DFT results

compound & symmetry & system & theory & remark & result & measured \\
\hline
FeSi-type RuSi & P213 & - & hybrid DFT (HSE06) & - & a-axis length 4.684 angstrom; ρ_calc 8.349 g/cm3; ⟨dNN⟩ 2.362 angstrom; mean separation ⟨d⟩ between silicon and its 13 closest neighbors 2.699 angstrom & a = 4.703 Å (FeSi type), density = 8.3 g/cm³ (cubic, T^4) \\
Ga4Pt2RhBa & R-3m & (10-10) surface, 3.7 Å film & r2SCAN+SOC & doubtful: it includes the strain energy of another functional's geometry & surface energy 1.1 J m-2 & - \\
Pb6SSe3Te2 & C2/m & neutral lead self-interstitial, 36-atom cell, from the pure elements & DFT (PBEsol) & doubtful & E_form 2.2 eV & - \\
HfTe & P-6m2 & - & hybrid DFT (HSE06) & - & cell volume per atom 23 Å3/atom & - \\
Cu2CoSc3 & Cmmm & (010) surface, 20.2 Å film & HSE12s & - & magnetic moment 0.1 μB/atom & - \\
CrCuCoS4 & P222 & - & hybrid DFT (HSE06) & doubtful & magnetic moment 0.3 μB/atom & - \\
Ga6RuSr2 & P-3 & - & DFT-LDA & - & density of states within about 0.4 eV of the Fermi energy 0.460 states/eV per atom & - \\
GaCoZr2 & P21/m & (110) surface, 9.1 Å film & DFT (r2SCAN) & - & calculated band gap Eg 0.0 eV & - \\
ZrTa2 & P63/mmc & (10-10) surface, 14.4 Å film & DFT (PBEsol) & - & surface energy 2.2 J m-2 & - \\
MoSi2C3 & P63mc & neutral C vacancy (next to 4 Si), 48-atom cell, from the pure elements & DFT-LDA & doubtful: it includes the strain energy of another functional's geometry & E_form 2.1 eV & - \\
OsCrTlO6 & P312 & (11-20) surface, 7.6 Å film & hybrid DFT (HSE06) & - & magnetic moment 0.1 μB/atom & - \\
PdRuSc2 & P4/mmm & - & PET-MAD-S 1.6 (machine-learned potential) & - & incompressibility 111 GPa & - \\
TaBa2S2Se2 & I4/mmm & (100) surface, 11.9 Å film & DFT (PBEsol) & - & calculated band gap Eg 0.0 eV & - \\
Cs2PdHgBr6 & I4/mmm & - & PBEsol+DMFT & - & highest long-lived on-site d-electron moment in the paramagnetic (PM) phase 0.007 Bohr magnetons; largest instantaneous d-electron local moment 0.832 Bohr magnetons & - \\
SrTeO4 & C2/c & (001) surface, 4.1 Å film & DFT (r2SCAN) & - & E_vac − E_VBM 6.1 eV & - \\
HfY5N6 & C2/m & - & HSE12s & - & calculated band gap Eg 0.0 eV & - \\